{"compound": "InGaZnO4 with an amorphous structure", "system": "O atom (bonded to 1 Ga and 3 Zn at 1.89 to 2.00 Å), quenched structure 6, no defects", "method": "HSE06 on r2SCAN geometries", "remark": "such values missed their lab check; a learned potential made the glass; the sign means little, as η is near 1", "quadrupole coupling C_Q of ¹⁷O [MHz]": 1.97}